Simulation summary

## clean Ta(110) surface, surface Ta atom (bonded to 2 H and 10 Ta, and to C and Si of the adsorbate; 0.2 Å above the adsorbate-free surface's top heavy atom) beside reacted SiHMe3 (split into C3H9Si (on Ta) and H (on Ta)), adsorption density 0.81 nm⁻²
RPBE ΔSCF on r2SCAN+rVV10 geometries results
remark: its lab check passed, but had no case like this; other products may be lower
core-level Ta 4f7/2 binding energy (from the Fermi level, calibrated to one measured line): 22.25 eV
core-level Ta 4f7/2 binding-energy shift (relative to the substrate's own line): 0.68 eV